First-principles data

Task: estimate the ωB97M-V//ωB97X-D3(BJ) result for the gas-phase dissociation SiF3(iPr-amd) → SiF2(iPr-amd) + F (iPr-amd: N,N'-diisopropylacetamidinato) (remark: not checked against measurements).
Answer: bond dissociation energy (BDE) at 0 K 6.97 eV

Q: What does CCSD(T)//ωB97X-D3(BJ) give for the gas-phase dissociation ZrCp(NH2)2 → ZrCp(NH2) + NH2 (remark: not checked against measurements)?
A: The bond dissociation energy (BDE) at 0 K is 4.39 eV.

Q: What does B2GP-PLYP-D3(BJ)//ωB97X-D3(BJ) give for the gas-phase dissociation Cu(dmae)2 → Cu(dmae) + dmae (dmae: 2-dimethylaminoethoxo) (remark: not checked against measurements)?
A: The bond dissociation energy (BDE) at 0 K is 3.27 eV.

Q: What does ωB97M-V//ωB97X-D3(BJ) give for the gas-phase dissociation Cr(CO)5(SMe2) → Cr(CO)5 + Me2S (remark: not checked against measurements)?
A: The bond dissociation energy (BDE) at 0 K is 1.32 eV.